Computed values

Te8Se in C2, (100) surface plane, slab thickness = 3.7 Å; PBEsol; specific surface energy: 0.18 J m-2
Cu3Ni2 in C2/m, (100) surface plane, slab thickness = 7.2 Å; r2SCAN+rVV10 (remark: doubtful: it includes the strain energy of another functional's geometry); specific surface energy: 2.60 J m-2
GaSb (gallium(III) antimonide) in I-4m2, (100) surface plane, slab thickness = 13.6 Å; PBEsol; specific surface energy: 0.51 J m-2
Al5Cu2Ag2Ni in Cm, (010) surface plane, slab thickness = 6.1 Å; PBEsol; specific surface energy: 1.43 J m-2
AlGa2PAs2 in P3m1, (11-20) surface plane, slab thickness = 6.0 Å; PBEsol; specific surface energy: 0.82 J m-2
argutite (germanium(IV) oxide), (100) surface plane, slab thickness = 6.6 Å; PBEsol; specific surface energy: 1.05 J m-2
hcp metallic silver in P6_3/mmc, (11-20) surface plane, slab thickness = 7.3 Å; PBE; specific surface energy: 0.84 J m-2; vs expt.: Ag (Fm-3m): mean surface energy 1.13 J/m²
B1 lithium bromide, (001) surface plane, slab thickness = 10.8 Å; PBEsol; specific surface energy: 0.14 J m-2
Co2NbScSb2 in R3m, (11-20) surface plane, slab thickness = 8.3 Å; MACE-MPA-0 (machine-learned potential); specific surface energy: 1.50 J m-2
Cs3BrI2 in Cmmm, (100) surface plane, slab thickness = 6.3 Å; PW91 (remark: doubtful: it includes the strain energy of another functional's geometry); specific surface energy: 0.11 J m-2
TiAl2 in Cmmm, (010) surface, 6.1 Å film; EAM (force field); specific surface energy: 1.09 J m-2
SnCdNa2Se4 in C2/m, (010) surface plane, slab thickness = 8.0 Å; PET-OMat-S (machine-learned potential); specific surface energy: 0.12 J m-2
WC-type NbN in P-6m2, (11-20) surface, 8.8 Å film; PET-MAD-S 1.6 (machine-learned potential); specific surface energy: 3.30 J m-2
ZnHg2Te3 in Imm2, (010) surface plane, slab thickness = 20.6 Å; PBEsol (remark: doubtful: it includes the strain energy of another functional's geometry); specific surface energy: 0.19 J m-2
hexagonal molybdenum monophosphide, (11-20) surface plane, slab thickness = 9.6 Å; PBEsol; specific surface energy: 2.73 J m-2
δ-WN in P-6m2, (11-20) surface, 5.7 Å film; PET-OMat-S (machine-learned potential); specific surface energy: 1.65 J m-2
rhombohedral Bi in R-3m, (0001) surface, 7.8 Å film; r2SCAN; specific surface energy: 0.16 J m-2; vs expt.: Bi (phase not stated): mean surface energy 0.5 J/m² (513 K)
orthorhombic copper germanium selenide in Imm2, (010) surface plane, slab thickness = 11.9 Å; PBE; specific surface energy: 0.23 J m-2
Al3N2As in P3m1, (11-20) surface plane, slab thickness = 9.8 Å; PET-OMAD-S (machine-learned potential); specific surface energy: 0.43 J m-2
GaInSbAs in P3m1, (11-20) surface plane, slab thickness = 6.4 Å; MACE-MPA-0 (machine-learned potential); specific surface energy: 0.30 J m-2
RbAlO2 (rubidium aluminate) in Pna2_1, (010) surface plane, slab thickness = 4.0 Å; PBE+D3(BJ); specific surface energy: 1.39 J m-2
Al4GaAs3Sb2 in R3m, (11-20) surface plane, slab thickness = 8.3 Å; PBEsol; specific surface energy: 0.62 J m-2
Cu2Ni in Immm, (010) surface plane, slab thickness = 7.2 Å; MEAM (force field); specific surface energy: 1.51 J m-2
isoferroplatinum (FePt3), (111) surface plane, slab thickness = 4.5 Å; vdW-DF-cx (remark: not the ground state; doubtful: it includes the strain energy of another functional's geometry); specific surface energy: 2.27 J m-2